Computed values

- CoSBr (C2/m): vdW-DF3-opt2 theoretical smallest direct gap 0.489 eV
- orthorhombic perovskite SZO (Pnma): DFT (PBEsol) theoretical widest gap near the Fermi level 3.749 eV, theoretical gap between filled and empty levels 3.749 eV
- BaTeO₄ (barium tellurate) (P2₁/c), H_O (site 3 of 4), substituted fraction x = 1/32: r2SCAN+D3(BJ)-ATM (remark: doubtful: it includes the strain energy of another functional's geometry) substitution energy 3.72 eV
- MgRh₂Si (Cmcm), (001) slab, thickness t = 14.0 Å: WC density of states within about 0.2 eV of the Fermi level 0.498 states/eV per atom
- BaIrGa₂ (P6₃/mmc), Pb_Ga, substituted fraction x = 1/16: DFT (PBEsol) substitution energy 0.65 eV
- Ti₄As₃ (I4̄3d), neutral V_As, 28-atom simulation cell, As-rich chemical potentials: r2SCAN meta-GGA defect formation energy 2.94 eV
- Zn5CdSnO8 (Immm): HSEsol theoretical band gap 2.03 eV
- W (Pm-3n), Cu substituting for W (12-fold site), 1 in 32: PET-OMat-S (machine-learned potential) substitution energy 1.10 eV
- La6YS8 (I4/mmm), neutral La vacancy, 30-atom cell: BEEF-vdW (remark: doubtful) density of states within about 0.4 eV of the Fermi level 0.490 states/eV per atom
- Li₅AgI₆ (P31m): DFT (PBEsol) theoretical band gap 3.44 eV
- Cs₂SnF₆ (cesium hexafluorostannate) (Fm3̄m): r2SCAN meta-GGA energy of formation -3.00 eV per atom
- Ti₅Zn₄Al (P4/mmm), (110) slab, thickness t = 7.9 Å: HISS (remark: doubtful) work function 3.82 eV